First-principles data

HSE06 predicts that Al2Ga2In4Sb3As5 (Amm2) (remark: doubtful: it includes the strain energy of another functional's geometry) has an E_mix (ref. In2GaAlSb4 and In2GaAlAs4, both Pmm2) of 21.17 meV/atom.
HSE03 predicts that AlGaIn2Sb3As (Pmm2) (remark: doubtful: it includes the strain energy of another functional's geometry) has an E_mix (ref. In2GaAlSb4 and In2GaAlAs4, both Pmm2) of 24.10 meV/atom.